Simulation summary

When a Ga_Se^{0} center (next to 1 Ga and 3 In) in ordered In1.5Ga1.5Se4 in R-3m, No. 166 (28-atom cell, from the pure elements) is calculated with PBEsol, the defect formation energy is 1.5 eV. When a Zn_Sn^{0} center in ordered Cd0.5Zn1.5SnO4 in R-3m, No. 166 (28-atom cell, from the pure elements) is calculated with HSE06 (remark: doubtful: it includes the strain energy of another functional's geometry), the defect formation energy is 4.2 eV. We ran LDA on a Ti_Bi^{0} center in Bi2CuTi4 in C2/c, No. 15 (28-atom cell, from the pure elements) (remark: doubtful: it includes the strain energy of another functional's geometry) and found that its defect formation energy is 1.9 eV. We ran BEEF-vdW on a V_O^{0} center (site 2 of 4) in ordered Mg0.75Cd0.125Zn0.125O in C2/m, No. 12 (32-atom cell, from the pure elements) (remark: doubtful: it includes the strain energy of another functional's geometry) and found that its defect formation energy is 4.4 eV. We ran HSE06 on a V_Ag^{0} center (site 2 of 3) in Ag3Pt2 in P2/m, No. 10 (30-atom cell, Pt-rich) (remark: doubtful: it includes the strain energy of another functional's geometry) and found that its defect formation energy is 1.1 eV. When a Co_Fe^{0} center (site 1 of 2) in Co2FeZr in C2/m, No. 12 (36-atom cell, from the pure elements) is calculated with r²SCAN+rVV10 (remark: doubtful: it includes the strain energy of another functional's geometry), the defect formation energy is 0.2 eV. When a Sc_In^{0} center in InSc4N3 in P6_3/mmc, No. 194 (48-atom cell, from the pure elements) is calculated with r2SCAN, the defect formation energy is 1.7 eV. We ran r2SCAN on a V_Zn^{0} center (site 2 of 5) in ordered Mg0.375Zn0.625O in R3m, No. 160 (48-atom cell, from the pure elements) and found that its defect formation energy is 6.2 eV.